First-principles data

| Compound | Case | Method | Remark | Result |
|---|---|---|---|---|
| near-interfacial V_O defect with one N atom added, a-Al2O3 on a-InGa3Zn2O8 | 0.3 Å into the amorphous InGa3Zn2O8 from interface 1 | HISS | one site in one model; the glass itself may hold the carrier; the same calculation in HSE06 missed its lab check | Fermi level above the amorphous InGa3Zn2O8 VBM at which charge states 0 and -1 have equal formation energy 3.19 eV |
| an O vacancy with added 2 H near the interface of amorphous HfO2 on amorphous InGa3Zn2O8 | 0.1 Å into the amorphous HfO2 from interface 2 | HISS | one site in one model; the glass itself may hold the carrier; the passivant doesn't stay bonded at the defect; includes a wider rearrangement of the stack; the same calculation in HSE06 missed its lab check | Fermi level above the amorphous InGa3Zn2O8 VBM at which charge states +4 and +2 have equal formation energy 3.36 eV |